Simulation summary

According to revTPSS, rhombohedral Ge3Si3N8 in R3, #146 (-3.6% uniaxial strain parallel to [0001]) (remark: doubtful) has a hole mass (harmonic mean over directions) of 1.259 m_e.
According to PBE+D3(BJ), trigonal PbSi4C5 in P3m1, #156 has a hole mass (harmonic mean over directions) of 0.619 m_e.
At the r2SCAN+D3(BJ) level, monoclinic Hg2SO4 (mercurous sulphate) in P2/c, #13 (-3% isotropic strain within the (001) plane) shows a hole mass (harmonic mean over directions) of 0.512 m_e, an energy relative to the unstrained cell of 5.709 meV/atom and a mean in-plane stress, positive in tension of -1.521 GPa.
At the LDA level, cinnabar (mercury(II) sulfide) (under biaxial strain of -3% in the (0001) plane, other dimensions fixed) shows a hole mass (harmonic mean over directions) of 0.499 m_e, an energy relative to the unstrained cell of 13.15 meV/atom and a mean in-plane stress, positive in tension of -3.243 GPa.
At the PBE level, GaInBN3 in P3m1 shows a hole mass (harmonic mean over directions) of 0.404 m_e.
According to r2SCAN, tetragonal PbZrO3 (lead zirconium oxide) in P4mm, #99 has a hole mass (harmonic mean over directions) of 0.604 m_e.
According to SCAN, monoclinic ZrTi3O8 in P2, #3 (+0.8% uniaxial strain parallel to [001]) has a hole mass (harmonic mean over directions) of 2.178 m_e.
At the PBEsol level, monoclinic TaVO5 in P21/m, #11 (-3% uniaxial strain parallel to [100]) shows a hole mass (harmonic mean over directions) of 2.144 m_e, an energy relative to the unstrained cell of 14.88 meV/atom and a uniaxial stress, positive in tension of -13.40 GPa.
According to r2SCAN, rhombohedral ScGaO3 in R32, #155 (remark: doubtful) has a hole mass (harmonic mean over directions) of 1.447 m_e.
According to PBEsol, rhombohedral Zn3InAlO6 in R3m, #160 (-3% isotropic strain within the (0001) plane) has a hole mass (harmonic mean over directions) of 1.165 m_e, an energy relative to the unstrained cell of 19.16 meV/atom and a mean in-plane stress, positive in tension of -9.061 GPa.
According to PBE, Si5GeN8 in Pm (+3% biaxial strain in the (001) plane, other dimensions held) has a hole mass (harmonic mean over directions) of 1.093 m_e and a mean in-plane stress, positive in tension of 14.17 GPa.
According to PBE, tetragonal SrPbTi2O6 in P4/mmm, #123 (P = 6 GPa) (remark: doubtful) has a hole mass (harmonic mean over directions) of 1.421 m_e.